Calculated properties

Crystal & Method & Trap depth of the first electron [eV] & Relaxation energy for the first trapped electron [eV] & Binding energy [eV] \\
\hline
threefold F beside Ti in HfO2 at Δμ(O) = −4.5 eV & VASP (HSE06 single points, Freysoldt) & 2.46 & 0.890 & 0.0344 \\